Computed values

PBEsol predicts that ScBi2FeO6 (R3) ((0001) in-plane biaxial strain of +2.25%) (remark: not the ground state) has a net moment of 0.5 μB/atom.
SCAN gives PrHg2 (P6/mmm) (remark: not the ground state; doubtful: it relaxed to a cell whose proportions differ from the given one's by over 8%) a net moment of 0.8 μB/atom.
PBE predicts that NbVO4 (Pmn21) (+2.25% uniaxial strain along [010]) has a net moment of 0.3 μB/atom.
PBE predicts that SrCaRu2O6 (P4/mmm) has a net moment of 0.4 μB/atom.